Calculated properties

amorphous SiO2 surface carrying 4.1 × 10¹⁴ OH/cm², band of the rock of CH3 bonded to Si (the highest in wavenumber of 3 such; 2 modes per cell) at the reacting site after the step O-H* + SiMe3(NEt2) → O-SiMe2(NEt2)* + CH4, 1.5 nm² cell | r2SCAN+rVV10 (remark: one small patch, and a learned potential made the glass; the product may have lower forms) | share of the named motion in the band 74 %
(0001) surface of β-Si3N4 bearing 6.0 NH2 and 6.0 NH per square nanometer, band of the wag of CH2 bonded to C and N (mixed with the umbrella of CH3 bonded to C; one mode per cell) at the reacting site after the step N-Hf(NH2)(NEtMe)2* + NH3 → N-Hf(NH2)2(NEtMe)* + HNEtMe (earlier: Hf(NEtMe)4 binds at N-H and loses NEtMe as HNEtMe, then NH3 replaces the grafted group's NEtMe with NH2, releasing HNEtMe), 1.5 nm² cell | r2SCAN+rVV10 (remark: the product may have lower forms) | share of the named motion in the band 42 %